Simulation summary

Task: estimate the rev-vdW-DF2 result for Ru(10-10) with one top-layer Ru atom replaced by Al (remark: this method missed its lab check on pure metals).
Answer: substitution energy of Al for Ru relative to bulk Al and bulk Ru -1.86 eV and energy change on moving the impurity to this site from an equivalent site 4.6 Å below the surface -1.28 eV

Task: estimate the rev-vdW-DF2 result for substitutional Mo at the Ni site 3.3 Å below the Ni/Si-terminated NiSi(010) surface (axis convention b < a < c) (remark: this method missed its lab check on pure metals).
Answer: reaction energy for substituting Mo for Ni, consuming solid Mo and forming ferromagnetic solid Ni 1.55 eV and energy change on moving the impurity to this site from an equivalent site 5.0 Å below the surface -0.15 eV

Q: What does rev-vdW-DF2 give for substitutional Ti at the Ir site 2.3 Å below the Al/Ir-terminated IrAl(110) surface (remark: this method missed its lab check on pure metals)?
A: The substitution energy of Ti for Ir relative to bulk Ti and bulk Ir is 0.43 eV and the energy change on moving the impurity to this site from an equivalent site 4.4 Å below the surface is -1.11 eV.

Q: What does r2SCAN+rVV10 on rescaled rev-vdW-DF2 geometries give for one nitrogen atom incorporated on the niobium sublattice of NbSi2 at 3.3 Å below the silicon-terminated (10-12) face (N moves off-site on relaxation) (remark: the same calculation in rev-vdW-DF2 missed its lab check on pure metals)?
A: The E_subst for N replacing Nb, with μ(N) = E(NH3, gas) − (3/2)E(H2, gas) and μ(Nb) = E(solid Nb) per atom is 4.70 eV and the energy change on moving the impurity to this site from an equivalent site 4.1 Å below the surface is -0.69 eV.

Task: estimate the RPBE on rescaled rev-vdW-DF2 geometries result for Cl in place of one Ir atom 4.4 Å below the Ir(111) surface (remark: the same calculation in rev-vdW-DF2 missed its lab check on pure metals).
Answer: substitutional formation energy E_f (μ_Cl from gaseous HCl minus 1/2 H2, μ_Ir from bulk solid Ir) 5.44 eV

Q: What does rev-vdW-DF2 give for Al(111) with one top-layer Al atom replaced by Zn (remark: this method missed its lab check on pure metals)?
A: The substitution energy of Zn for Al relative to bulk Zn and bulk Al is 0.00 eV and the energy change on moving the impurity to this site from an equivalent site 4.7 Å below the surface is -0.10 eV.

Q: What does RPBE on rescaled rev-vdW-DF2 geometries give for P in place of one Mo atom 4.6 Å below the Si-terminated hexagonal MoSi2(10-11) surface (remark: the same calculation in rev-vdW-DF2 missed its lab check on pure metals)?
A: The E_subst for P replacing Mo, with μ(P) = E(PH3, gas) − (3/2)E(H2, gas) and μ(Mo) = E(solid Mo) per atom is 4.35 eV.

Task: estimate the RPBE on rescaled rev-vdW-DF2 geometries result for Pd in place of one Mo atom in the top plane of the Mo(110) surface (remark: the same calculation in rev-vdW-DF2 missed its lab check on pure metals).
Answer: substitution energy of Pd for Mo relative to bulk Pd and bulk Mo -0.45 eV and energy change on moving the impurity to this site from an equivalent site 4.4 Å below the surface -1.32 eV

Task: estimate the RPBE on rescaled rev-vdW-DF2 geometries result for Pt-substituted C54-TiSi2(111) (Si-terminated, one Si → Pt, site depth 3.1 Å) (crystal axes a, b, c in order of increasing length) (remark: the same calculation in rev-vdW-DF2 missed its lab check on pure metals; the clean surface is partly reconstructed).
Answer: substitution energy of Pt for Si relative to bulk Pt and bulk Si -0.03 eV and energy change on moving the impurity to this site from an equivalent site 4.4 Å below the surface -0.25 eV

Task: estimate the BEEF-vdW on rescaled rev-vdW-DF2 geometries result for I in place of one W atom 4.4 Å below the W(110) surface (remark: the same calculation in rev-vdW-DF2 missed its lab check on pure metals).
Answer: substitutional formation energy E_f (μ_I from gaseous HI minus 1/2 H2, μ_W from bulk solid W) 5.01 eV

Q: What does BEEF-vdW on rescaled rev-vdW-DF2 geometries give for one nitrogen atom incorporated on the ruthenium sublattice of RuAl at 1.3 Å below the aluminum-terminated (100) face (N moves off-site on relaxation) (remark: the same calculation in rev-vdW-DF2 missed its lab check on pure metals)?
A: The E_subst for N replacing Ru, with μ(N) = E(NH3, gas) − (3/2)E(H2, gas) and μ(Ru) = E(solid Ru) per atom is 1.26 eV and the energy change on moving the impurity to this site from an equivalent site 4.3 Å below the surface is -1.96 eV.

Q: What does r2SCAN+rVV10 on rescaled rev-vdW-DF2 geometries give for Cu in place of one Si atom 0.6 Å below the Ni-terminated δ-Ni2Si(100) surface (axes b < a < c) (remark: the same calculation in rev-vdW-DF2 missed its lab check on pure metals; the clean slab may be magnetic)?
A: The substitution energy of Cu for Si relative to bulk Cu and bulk Si is 2.23 eV.

Task: estimate the RPBE on rescaled rev-vdW-DF2 geometries result for Cu(110) with one top-layer Cu atom replaced by O (O moves off-site on relaxation) (remark: the same calculation in rev-vdW-DF2 missed its lab check on pure metals; metastable, as the impurity lies lower away from the site).
Answer: energy to replace one copper atom with oxygen, using gaseous H2O minus H2 as the source and solid copper as the sink 1.49 eV and energy change on moving the impurity to this site from an equivalent site 3.7 Å below the surface -1.39 eV

Q: What does BEEF-vdW on rescaled rev-vdW-DF2 geometries give for C in place of one Rh atom 3.7 Å below the Rh(100) surface (C relaxes off the site) (remark: the same calculation in rev-vdW-DF2 missed its lab check on pure metals)?
A: The substitution energy of C for Rh (C referenced to gas-phase CH4 minus 2 H2, Rh to solid Rh) is 3.56 eV.

Q: What does BEEF-vdW on rescaled rev-vdW-DF2 geometries give for substitutional O at the Al site 2.1 Å below the Al/Ni-terminated NiAl(110) surface (O moves off-site on relaxation) (remark: the same calculation in rev-vdW-DF2 missed its lab check on pure metals; metastable, as the impurity lies over 1 eV lower away from the site)?
A: The energy to replace one aluminum atom with oxygen, using gaseous H2O minus H2 as the source and solid aluminum as the sink is 3.49 eV and the energy change on moving the impurity to this site from an equivalent site 4.2 Å below the surface is -0.12 eV.

Q: What does rev-vdW-DF2 give for Ta in place of one Si atom in the top plane of the Si-terminated Mo3Si(110) surface (remark: this method missed its lab check on pure metals)?
A: The substitution energy of Ta for Si relative to bulk Ta and bulk Si is 2.33 eV and the energy change on moving the impurity to this site from an equivalent site 3.2 Å below the surface is 0.65 eV.

Task: estimate the rev-vdW-DF2 result for Al in place of one Rh atom 2.3 Å below the Al/Rh-terminated RhAl(110) surface (remark: this method missed its lab check on pure metals).
Answer: substitution energy of Al for Rh relative to bulk Al and bulk Rh 1.83 eV

Task: estimate the rev-vdW-DF2 result for substitutional Cu at the Al site 4.9 Å below the Al/Sc-terminated Al3Sc(111) surface (remark: this method missed its lab check on pure metals).
Answer: substitution energy of Cu for Al relative to bulk Cu and bulk Al 0.30 eV

Task: estimate the r2SCAN+rVV10 on rescaled rev-vdW-DF2 geometries result for one ruthenium atom incorporated on the tantalum sublattice of TaSi2 at 0.8 Å below the silicon-terminated (10-12) face (remark: the same calculation in rev-vdW-DF2 missed its lab check on pure metals).
Answer: substitution energy of Ru for Ta relative to bulk Ru and bulk Ta -0.25 eV and energy change on moving the impurity to this site from an equivalent site 4.2 Å below the surface -1.00 eV

Task: estimate the RPBE on rescaled rev-vdW-DF2 geometries result for a single W_Si defect 2.5 Å beneath the Si-terminated t-WSi2(112) surface (remark: the same calculation in rev-vdW-DF2 missed its lab check on pure metals).
Answer: substitution energy of W for Si relative to bulk W and bulk Si 1.95 eV and energy change on moving the impurity to this site from an equivalent site 4.4 Å below the surface -0.31 eV

Task: estimate the r2SCAN+rVV10 on rescaled rev-vdW-DF2 geometries result for one fluorine atom incorporated on the platinum sublattice of PtSi at 4.0 Å below the silicon-terminated (011) face (b < a < c setting, F relaxes off-site) (remark: the same calculation in rev-vdW-DF2 missed its lab check on pure metals).
Answer: substitutional formation energy E_f (μ_F from gaseous HF minus 1/2 H2, μ_Pt from bulk solid Pt) 2.27 eV

Q: What does RPBE on rescaled rev-vdW-DF2 geometries give for Ru_Al in Al3Ti(110) (Al termination, depth 1.1 Å) (remark: the same calculation in rev-vdW-DF2 missed its lab check on pure metals)?
A: The substitution energy of Ru for Al relative to bulk Ru and bulk Al is -0.01 eV and the energy change on moving the impurity to this site from an equivalent site 4.0 Å below the surface is -0.73 eV.

Task: estimate the rev-vdW-DF2 result for Ta_Si in CoSi2(111) (Si termination, depth 4.5 Å) (remark: this method missed its lab check on pure metals; the thin clean slab is slightly more stable with its upper planes slid).
Answer: substitution energy of Ta for Si relative to bulk Ta and bulk Si 0.53 eV and energy change on moving the impurity to this site from an equivalent site 6.1 Å below the surface 0.02 eV

Q: What does BEEF-vdW on rescaled rev-vdW-DF2 geometries give for one gallium atom incorporated on the nickel sublattice of NiSi2 at 0.7 Å below the silicon-terminated (111) face (Ga moves off-site on relaxation) (remark: the same calculation in rev-vdW-DF2 missed its lab check on pure metals)?
A: The substitution energy ΔE_sub (Ga source: GaH3 gas minus 3/2 H2, Ni sink: bulk ferromagnetic Ni) is 0.39 eV and the energy change on moving the impurity to this site from an equivalent site 3.8 Å below the surface is -1.49 eV.

Q: What does r2SCAN+rVV10 on rescaled rev-vdW-DF2 geometries give for one B atom filling a monovacancy 4.6 Å beneath the Nb(110) surface (remark: the same calculation in rev-vdW-DF2 missed its lab check on pure metals)?
A: The E_subst for B replacing Nb, with μ(B) = E(BH3, gas) − (3/2)E(H2, gas) and μ(Nb) = E(solid Nb) per atom is 0.19 eV.